Relaxed structures from a DFT study of these cases:
- bulk wurtzite Al0.75Y0.25N; ordered alloy with zigzag chains of the rarer cation, stress-free
- bulk bcc W; stress-free
- a shorted capacitor of wurtzite Al0.75Y0.25N (0001) between W(110) electrodes; 8 cation planes thick, ordered alloy with zigzag chains of the rarer cation, bcc W strained to fit the film, single domain

They can include metastable forms, forms that only their symmetry keeps from distorting, and reference structures, such as a clean host or a free molecule. Many lattices were held, and may come from another functional. Learned potentials proposed many of the starting structures, and made any amorphous part.

A periodic stack of film and electrode (48 Al, 64 N, 55 W and 16 Y atoms), relaxed in r2SCAN+rVV10 with its third lattice vector free:
183
Lattice="6.4984 0 0 -0.384 11.4688 0 -2.0077 1.731 32.3015" pbc="T T T"
Al 1.429 2.912 0
Al 4.696 2.915 0.02
Y 5.767 11.39 -0.001
N 4.714 8.866 1.656
N 3.181 11.385 1.66
N 0.054 5.667 1.815
N 4.809 2.889 1.916
N 1.527 3.163 1.885
N 1.413 8.637 1.859
N 3.072 5.759 2.27
N -0.449 11.435 2.322
Al 3.075 9.622 2.363
Al 4.869 1.012 2.544
Y 1.803 1.067 2.46
Al -0.071 3.888 2.504
Al 3.148 3.869 2.544
Al 1.466 6.721 2.533
Al -0.23 9.578 2.504
Y 4.919 6.877 2.669
N -0.331 9.263 4.331
N 2.965 9.569 4.344
N 4.612 1.101 4.373
N 3.137 3.604 4.385
N -0.133 3.858 4.439
N 1.153 6.814 4.357
N 1.691 1.024 4.79
N 4.732 6.754 4.929
Al 4.744 2.872 5.036
Al 1.307 8.582 5
Y -0.539 11.37 5.046
Al 1.528 2.888 5.079
Y 2.866 5.644 5.15
Al -0.187 5.719 5.14
Al 4.566 8.635 5.126
Al 2.872 11.473 5.083
N 1.573 3.172 6.92
N 4.609 8.919 6.942
N 3.123 11.374 6.917
N 4.815 2.904 6.981
N 0.097 5.642 6.96
N 1.371 8.638 6.952
N 3.008 5.719 7.442
N -0.436 11.455 7.373
Al 4.872 1.005 7.648
Y 1.801 1.1 7.647
Al -0.043 3.876 7.606
Al 2.992 9.623 7.603
Al 3.174 3.846 7.683
Al 1.439 6.748 7.691
Y 4.866 6.837 7.655
Al -0.276 9.591 7.657
N 4.605 1.102 9.486
N 3.136 3.575 9.516
N -0.107 3.842 9.55
N 1.172 6.847 9.519
N -0.32 9.303 9.491
N 2.926 9.582 9.544
N 1.688 1.034 9.941
N 4.745 6.762 9.944
Al 1.532 2.887 10.247
Al 4.758 2.862 10.163
Y 2.903 5.66 10.211
Al -0.194 5.752 10.245
Al 1.295 8.605 10.176
Al 4.574 8.615 10.239
Y -0.543 11.391 10.168
Al 2.862 11.483 10.235
N 4.831 2.898 12.105
N 1.564 3.135 12.094
N 0.033 5.656 12.083
N 1.342 8.641 12.118
N 4.577 8.853 12.078
N 3.088 11.381 12.078
N -0.467 11.426 12.428
N 2.979 5.712 12.506
Al -0.045 3.891 12.72
Al 2.976 9.609 12.716
Y 1.729 1.048 12.826
Al 4.875 0.983 12.775
Al 3.185 3.847 12.789
Al 1.417 6.736 12.8
Al -0.326 9.59 12.786
Y 4.81 6.804 12.889
N 4.664 1.081 14.607
N 3.201 3.576 14.619
N 1.134 6.86 14.632
N -0.382 9.318 14.621
N -0.058 3.887 14.673
N 2.929 9.593 14.66
N 1.605 0.974 15.208
Al 4.855 2.855 15.248
Al 1.575 2.876 15.312
N 4.602 6.692 15.275
Al 1.283 8.653 15.255
Al 2.883 11.494 15.33
Al -0.224 5.797 15.416
Al 4.534 8.602 15.393
Y 2.688 5.538 15.564
Y -0.683 11.283 15.64
N 1.832 3.362 17.069
N 3.339 11.493 17.128
N 5.155 2.843 17.194
N 0.275 5.816 17.223
N 1.414 8.885 17.153
N 4.691 8.954 17.207
Y 1.884 1.128 17.828
Al 3.521 3.647 17.915
Al 0.231 3.999 17.864
Al 3.079 9.729 17.853
Y 4.764 6.803 17.964
Al 4.983 1.095 18.084
Al -0.205 9.504 18.134
N -0.388 11.41 18.052
Al 1.269 7.181 18.183
N 3.156 2.389 19.315
W -0.435 11.437 20.274
W -0.668 3.136 20.538
W 0.242 8.241 20.518
W 3.377 4.149 20.59
W 0.96 5.162 20.606
W 2.657 7.222 20.553
W 4.318 9.294 20.56
W 1.983 10.322 20.58
W 3.695 12.475 20.633
W 1.624 2.051 20.687
W -1.433 6.153 20.779
W -0.409 1.489 22.834
W 1.308 3.597 22.842
W 2.289 8.786 22.802
W -0.097 9.849 22.799
W 4.036 10.87 22.81
W 1.589 11.896 22.815
W 3.709 2.546 22.858
W -1.104 4.606 22.868
W 2.99 5.677 22.896
W 0.622 6.712 22.879
W 4.709 7.769 22.854
W 1.658 2.02 25.098
W -0.735 3.062 25.114
W 3.353 4.109 25.141
W 0.942 5.145 25.135
W -1.455 6.182 25.129
W 2.653 7.231 25.128
W 0.254 8.272 25.104
W 4.343 9.318 25.076
W 1.956 10.358 25.079
W -0.441 11.402 25.091
W 3.664 12.442 25.086
W -0.142 9.85 27.346
W 1.604 11.909 27.311
W -0.393 1.497 27.367
W 3.728 2.561 27.37
W 1.314 3.578 27.416
W -1.083 4.624 27.437
W 2.993 5.657 27.403
W 0.587 6.702 27.357
W -1.811 7.755 27.371
W 2.303 8.795 27.36
W 4.014 10.87 27.353
W 1.742 2.026 29.535
W 0.108 8.31 29.511
W 1.836 10.418 29.479
W 3.707 12.295 29.479
W -1.513 6.123 29.617
W 2.56 7.396 29.551
W -0.416 11.433 29.648
W -0.658 2.986 29.743
W 3.381 4.013 29.683
W 0.937 5.25 29.753
W 4.249 9.318 29.958
N -2.102 11.088 31.362
N 2.54 2.949 31.466
N -0.798 8.575 31.54
N 2.942 8.45 31.645
N 0.982 11.155 31.596
N 4.316 5.565 31.712
N 1.071 5.35 31.791
N -0.506 2.808 32.049
Al 1.086 1.811 32.118
Al 2.666 10.29 32.116
Al -2.139 7.41 32.262
Y 1.018 7.474 32.251
Al -0.578 10.301 32.267
